When a W dopant on a Mo site (next to 3 Mo, 1 Ti and 12 V) in TiV₈Mo₃ in P3m1 (substituted fraction x = 1/9) is calculated with GGA-PBEsol, the density of states within about 0.4 eV of the Fermi level is 0.804 states/eV per atom.
When a neutral vacancy on the Ta sublattice in ScTaAl₄ in F-43m (calculated in a cell of 24 atoms) is calculated with LDA (remark: doubtful), the density of states within about 0.4 eV of the Fermi level is 0.310 states/eV per atom.
We ran HSE on a neutral Nb vacancy (14-fold site) in Nb8V in I4/mmm (27-atom cell) and found that its density of states within about 0.4 eV of the Fermi level is 1.124 states/eV per atom.
When a neutral vacancy on the Nb sublattice in PtNb₂S₄Se₂ in C2/m (calculated in a cell of 27 atoms) is calculated with HISS+SOC, the density of states within about 0.4 eV of the Fermi level is 0.122 states/eV per atom.
We ran GGA-PBEsol on a neutral Al-on-Cu antisite (next to 8 Pt and 4 Ru) in RuPt4Cu2Al in P4/mmm (32-atom cell) and found that its density of states within about 0.4 eV of the Fermi level is 0.906 states/eV per atom.
We ran BEEF-vdW on a neutral Rh-on-Ru antisite defect in RuRhAl₁₂ in Amm2 (calculated in a cell of 56 atoms) and found that its density of states within about 0.4 eV of the Fermi level is 0.334 states/eV per atom.
We ran HISS on Zn2SnAs3 in Cc and found that its density of states within about 0.4 eV of the Fermi level is 0.342 states/eV per atom.
We ran LDA on a Bi dopant on a Rh site in B2 RhIn (substituted fraction x = 1/16) and found that its density of states within about 0.4 eV of the Fermi level is 0.543 states/eV per atom.
When a neutral vacancy on the Au sublattice in ZrAuGaSn in Pmmm (calculated in a cell of 32 atoms) is calculated with optPBE-vdW, the density of states within about 0.4 eV of the Fermi level is 0.455 states/eV per atom.
When a neutral Zn vacancy in Cr2ZnC in P63/mmc (32-atom cell) is calculated with r²SCAN, the density of states within about 0.4 eV of the Fermi level is 0.758 states/eV per atom and the spin polarisation near the Fermi level is 25.55 %.
We ran HSE03 on a Hf dopant on a Zr site (next to 6 N) in Zr₃Ti₃C₂N₄ in Pmm2 (8.33% Hf substitution) and found that its density of states within about 0.4 eV of the Fermi level is 0.273 states/eV per atom.
When Ge substituting for Ga in SrCaPdGa in C2 (1 in 7) is calculated with HSE, the density of states within about 0.4 eV of the Fermi level is 0.485 states/eV per atom.
When a two-dimensional crystal of Ag₂TcBr₆ is calculated with GGA-PBEsol, the density of states within about 0.4 eV of the Fermi level is 0.830 states/eV per atom.
We ran r2SCAN+SOC on a vanadium dopant on a Sc site (next to 4 As and 2 Se) in Sc₅As₂Se₂ in Cmce (substituted fraction x = 1/20) and found that its density of states within about 0.4 eV of the Fermi level is 0.710 states/eV per atom.
When Pd₂Si in P31m is calculated with HSE12, the density of states within about 0.4 eV of the Fermi level is 0.162 states/eV per atom.
We ran GGA-PBEsol on a neutral Hf vacancy (next to 2 B and 4 C) in Hf4BC3 in Pm-3m (32-atom cell) and found that its density of states within about 0.4 eV of the Fermi level is 0.314 states/eV per atom.
When ScNi₄Au in F-43m is calculated with SCAN, the density of states within about 0.4 eV of the Fermi level is 0.957 states/eV per atom.
When a neutral vacancy on the Ce sublattice (17-fold site) in Ce₅Fe₂B₆ in R-3m (calculated in a cell of 52 atoms) is calculated with r2SCAN+rVV10 (remark: doubtful: this method may have relaxed the cell to another structure than the given one), the density of states within about 0.4 eV of the Fermi level is 1.026 states/eV per atom.
We ran LDA on a neutral Sc-on-Zn antisite defect (12-fold site) in ScZn₂ in P6₃/mmc (calculated in a cell of 36 atoms) and found that its density of states within about 0.4 eV of the Fermi level is 0.879 states/eV per atom.
When Tl₅Te₃ in I4/mcm is calculated with LAK, the density of states within about 0.4 eV of the Fermi level is 0.390 states/eV per atom.
When a Mn dopant on a Ni site (next to 4 Ir and 8 Ni) in IrRhNi₂ in P4mm (substituted fraction x = 1/16) is calculated with GGA-PBEsol, the density of states within about 0.4 eV of the Fermi level is 1.491 states/eV per atom, the spin polarisation near the Fermi level is -6.44 %, the net spin moment of the cell is 5.763 μB and the largest spin moment on one atom is 2.603 μB.
We ran rVV10 on a Bi dopant on a Sb site (3-fold site) in YSb₄Te₇ in P-3m1 (substituted fraction x = 1/12) and found that its density of states within about 0.4 eV of the Fermi level is 0.432 states/eV per atom.
When Ir₂ZnGa in Fm-3m is calculated with MS-B86bl (remark: doubtful), the density of states within about 0.4 eV of the Fermi level is 0.328 states/eV per atom.
We ran r2SCAN+D3(BJ) on MgYScPd3 in I4/mmm and found that its density of states within about 0.4 eV of the Fermi level is 0.473 states/eV per atom and its energy of mixing from MgSc2Pd3 and MgY2Pd3 in the P4/mmm structure is 20.12 meV/atom.
We ran r²SCAN on Pd₄CrCu₁₁ in Amm2 (close dopant pair) and found that its density of states within about 0.4 eV of the Fermi level is 0.385 states/eV per atom, its spin polarisation near the Fermi level is 23.99 %, its net spin moment of the cell is 7.752 μB, its largest spin moment on one atom is 3.479 μB and its interaction energy of the pair (negative for attraction) is 0.096 eV.
We ran rMS-RPBEl on Sc3HfPt12 in P4/mmm and found that its density of states within about 0.4 eV of the Fermi level is 0.519 states/eV per atom.
When Ba2Mg6Ga3 in P31m is calculated with GGA-PBEsol, the density of states within about 0.4 eV of the Fermi level is 0.687 states/eV per atom.
We ran r2SCAN+SOC on Hf substituting for Ti in TiMoSi in P31m (1 in 9) and found that its density of states within about 0.4 eV of the Fermi level is 0.783 states/eV per atom.
When Pd2Ni in I4/mmm is calculated with r²SCAN, the density of states within about 0.4 eV of the Fermi level is 0.972 states/eV per atom, the spin polarisation near the Fermi level is -66.58 % and the largest spin moment on one atom is 1.089 μB.
When a neutral vacancy on the Ni sublattice (6-fold site) in ScNiAl in P31m (calculated in a cell of 27 atoms) is calculated with GGA-PBEsol, the density of states within about 0.4 eV of the Fermi level is 0.656 states/eV per atom.
We ran HSE on a neutral vacancy on the Ta sublattice (next to 4 Mo and 4 Ta) in Ta₂WMo₂ in Fmm2 (calculated in a cell of 35 atoms) and found that its density of states within about 0.4 eV of the Fermi level is 0.543 states/eV per atom.
When a neutral vacancy on the S sublattice (next to 2 Mo and 1 Ta) in ZrTa₂MoS₈ in Pmm2 (calculated in a cell of 24 atoms) is calculated with r²SCAN, the density of states within about 0.4 eV of the Fermi level is 0.313 states/eV per atom, the spin polarisation near the Fermi level is 9.38 %, the net spin moment of the cell is 2.192 μB and the largest spin moment on one atom is 0.382 μB.